Computed values

Cd$_3$Zn$_5$S$_5$Se$_3$ (No. 8)
functional: PET-MAD-S 1.6 (machine-learned potential)
volume: 23 Å³/atom

2H-AuAlO$_2$ (No. 194)
functional: DFT-PBE
volume: 11 Å³/atom